compound, symmetry, case, functional, remark, mean electron effective mass [electron masses]
ordered Ge0.375Si0.625, "Cm, no. 8", -, GFN1-xTB (tight binding), doubtful: the gap is so narrow that the bands may be inverted, 0.26
GaZnYO4, "R3m, no. 160", (10-10) in-plane biaxial strain of +0.8%, DFT-PBE, -, 0.33
BiAuTe2O8, "P2, no. 3", -, DFT-PBEsol, doubtful: the cell's symmetry or starting geometry may have kept it from a lower structure, 0.69
Al6GaScN8, "C2/m, no. 12", (100) in-plane biaxial strain of -1.5%, DFT-PBEsol, -, 0.61
In4TeSe2S, -, nanosheet, PBE+D4, -, 0.20
NbTaO5, "Pm, no. 6", "(001)-plane biaxial strain: +2%, cell clamped out of plane", DFT (r2SCAN), doubtful, 0.49
Li2BaSrH6, P4/mmm, -, PBE+D3, -, 0.38
Be4TeO7, "F-43m, no. 216", (111) in-plane biaxial strain of -1%, DFT-PBEsol, -, 0.32
ordered Ge0.2Si0.8C, "I-4m2, no. 119", under uniaxial strain of +1.2% in the [110] direction, GFN1-xTB (tight binding), -, 0.42
Au3CsO2, "P-3m1, no. 164", (10-10) in-plane biaxial strain of -2.25%, PBE+D3, doubtful, 1.79
MgCd3Te2Se2, "Pm, no. 6", -, DFT (r2SCAN), -, 0.13
HfSi5N8, I-4, on the lattice of HfGe5N8, DFT (r2SCAN), -, 0.32
SbFeO2F2, "C2/c, no. 15", "(100)-plane biaxial strain: +2%, cell clamped out of plane", DFT-PBEsol, doubtful, 7.30
GaScBa2O4F2, "I4/mmm, no. 139", -, DFT (LDA), -, 0.49
ZnY4N4O, "P-43m, no. 215", -, DFT-PBEsol, -, 0.40
HfSiC2, P3m1, +2% uniaxial strain along [0001], AM05, -, 0.37